Calculated properties

| Compound | Space group | System | Method | Remark | Result |
|---|---|---|---|---|---|
| Sc2TeSe3 | P1 | -4.5% biaxial strain in the (010) plane, other dimensions held | r2SCAN meta-GGA | - | average nearest-neighbour interatomic distance 2.572 Å; minimum distance from Se to its nearest neighbors 2.365 Å; longest Se–neighbour distance in the first coordination sphere 2.735 Å |
| NiSbAs | P21/c | on the lattice of IrSbAs | r2SCAN meta-GGA | - | average nearest-neighbour interatomic distance 2.489 Å; average distance from the Ni site to its 7 nearest neighbors 2.633 Å |
| MoSnS4 (molybdenum tin sulfide) | #82 | constrained to the HfSnS4 lattice | r2SCAN meta-GGA | - | average nearest-neighbour interatomic distance 2.278 Å; average distance from the Mo site to its 4 nearest neighbors 2.207 Å |
| La2Ni2Ga | Immm | on the lattice of Y2Ni2Ga | DFT (PBEsol) | - | average nearest-neighbour interatomic distance 2.610 Å; average distance from the La site to its 15 nearest neighbors 3.135 Å |
| anti-Ruddlesden–Popper Ca4Bi2O | - | +2.25% [001]/[110] shear strain | HSE06 hybrid DFT | - | average nearest-neighbour interatomic distance 2.716 Å; minimum distance from Ca to its nearest neighbors 2.369 Å; longest Ca–neighbour distance in the first coordination sphere 2.705 Å |
| Ba2CdCu | R3m | on the lattice of Ba2AgCu | r2SCAN meta-GGA | - | average nearest-neighbour interatomic distance 3.065 Å; average distance from the Cd site to its 3 nearest neighbors 2.677 Å |
| Cs2SnClBr5 | #107 | constrained to the Cs2GeClBr5 lattice | HSE06 hybrid DFT | - | average nearest-neighbour interatomic distance 2.855 Å; average distance from the Sn site to its 6 nearest neighbors 2.587 Å |
| intermetallic In3IrAu2 | #123 | constrained to the Mg3IrAu2 lattice | r2SCAN meta-GGA | - | average nearest-neighbour interatomic distance 2.765 Å; average distance from the In site to its 14 nearest neighbors 2.964 Å |
| Ru3Al2Sn | P-3m1 | on the lattice of Fe3Al2Sn | r2SCAN meta-GGA | - | average nearest-neighbour interatomic distance 2.531 Å; Ru-site bond distance averaged over the first neighbor shell 2.754 Å |
| ordered HgS0.4Te0.6 | #44 | - | r2SCAN meta-GGA | doubtful: two programs disagree under PBEsol | average nearest-neighbour interatomic distance 2.679 Å; unit-cell parameter b 22.34 Å |
| intermetallic TiAgAl3 | #156 | constrained to the TiCuAl3 lattice | r2SCAN meta-GGA | - | average nearest-neighbour interatomic distance 2.556 Å; average distance from the Ag site to its 11 nearest neighbors 2.700 Å |
| Cs2Zn2SnTe4 (cesium zinc tin telluride) | #12 | constrained to the Cs2Cd2SnTe4 lattice | r2SCAN meta-GGA | - | average nearest-neighbour interatomic distance 3.005 Å; average distance from the Zn site to its 4 nearest neighbors 2.747 Å |
| Fe3PtB2 | Fmm2 | on the lattice of Fe3NiB2 | r2SCAN meta-GGA | - | average nearest-neighbour interatomic distance 2.132 Å; average distance from the Pt site to its 15 nearest neighbors 2.492 Å |
| L10 NiFe | - | +3.6% [001]/[100] shear strain | r2SCAN meta-GGA | - | average nearest-neighbour interatomic distance 2.473 Å; minimum distance from Fe to its nearest neighbors 2.473 Å; longest Fe–neighbour distance in the first coordination sphere 2.537 Å |
| CuAgHgSiSeTe3 | #1 | constrained to the NaAgHgSiSeTe3 lattice | DFT (PBEsol) | - | average nearest-neighbour interatomic distance 2.468 Å; average distance from the Cu site to its 4 nearest neighbors 2.763 Å |
| Nb4Au3 | P6/mmm | on the lattice of Nb4Cu3 | r2SCAN meta-GGA | - | average nearest-neighbour interatomic distance 2.531 Å; average distance from the Au site to its 4 nearest neighbors 2.472 Å |
| intermetallic TiNi6In | #123 | constrained to the VNi6In lattice | r2SCAN meta-GGA | - | average nearest-neighbour interatomic distance 2.504 Å; average distance from the Ti site to its 12 nearest neighbors 2.510 Å |
| Ag2PbS3 (silver lead sulfide) | #36 | constrained to the Ag2GeS3 lattice | DFT (PBEsol) | - | average nearest-neighbour interatomic distance 2.666 Å; average distance from the Pb site to its 4 nearest neighbors 2.892 Å |
| Nb2CSb | #194 | constrained to the Hf2CSb lattice | r2SCAN meta-GGA | - | average nearest-neighbour interatomic distance 2.456 Å; average distance from the Nb site to its 3 nearest neighbors 2.257 Å |
| La2TiTe | R-3m | on the lattice of La2IrTe | DFT (PBEsol) | - | average nearest-neighbour interatomic distance 3.074 Å; average distance from the Ti site to its 6 nearest neighbors 3.069 Å |
| YScAlN3 (yttrium scandium aluminum nitride) | #156 | uniaxial ε_[0001] = +2%, ε_⊥ = 0 | DFT (PBEsol) | - | average nearest-neighbour interatomic distance 2.224 Å; minimum distance from N to its nearest neighbors 2.154 Å; longest N–neighbour distance in the first coordination sphere 2.358 Å |
| 2H-tungsten diselenide | - | +3.6% [11-20]/[0001] shear strain | r2SCAN+D3(BJ) | - | average nearest-neighbour interatomic distance 2.528 Å; minimum distance from W to its nearest neighbors 2.528 Å; longest W–neighbour distance in the first coordination sphere 2.532 Å |
| Ga2TaBiO8 (gallium tantalum bismuth oxide) | #65 | constrained to the Ga2TaSbO8 lattice | r2SCAN meta-GGA | - | average nearest-neighbour interatomic distance 1.963 Å; average distance from the Bi site to its 6 nearest neighbors 2.072 Å |
| intermetallic CaMg2Cd2 | #139 | constrained to the CaMg2Zn2 lattice | r2SCAN meta-GGA | - | average nearest-neighbour interatomic distance 2.805 Å; Cd-site bond distance averaged over the first neighbor shell 2.612 Å |